TASK run on a Si vacancy near the interface of SiO2 on relaxed Si0.75Ge0.25(001), 3.8 Å into the Si0.75Ge0.25 from interface 1, at a site bonded to 1 Ge + 3 Si (remark: one site in one model; shallow levels aren't counted; includes a wider rearrangement of the stack; the defect moves or rebonds away from this site) finished: stable charge across the gap of Si0.75Ge0.25 = 0.00 e
TASK run on Ga on Si's site near the interface of pseudomorphic Si0.75Ge0.25 on Si(001), d = 2.0 Å into Si from interface 1, 4 bonded Si neighbours (remark: one site in one model; shallow levels aren't counted) finished: stable charge across the gap of Si0.75Ge0.25 = -1 e
HSE run on regular Hf atom (as a self-trapping site) near the interface of HfO2/SiO2 on Si0.75Ge0.25(001) strained to Si, 0.7 Å into the amorphous SiO2 from interface 2, the first interface of SiO2 with HfO2, at a site bonded to 5 O (remark: one site in one model; shallow levels aren't counted) finished: stable charge across the gap of Si0.75Ge0.25 = 0.00 e